Computed values

diamond cubic Si (space group Fd-3m), Zn on Si's site, charge -1, spin 1/2, about Cs symmetry, nucleus: Si with 3 Si at 2.33 to 2.36 Å and 1 Zn at 2.36 Å, 3.87 Å from the atom with the most spin, mean of 2 alike by DD-PBE0 on HSE06 geometries => local spin population from Voronoi analysis 0.037 electrons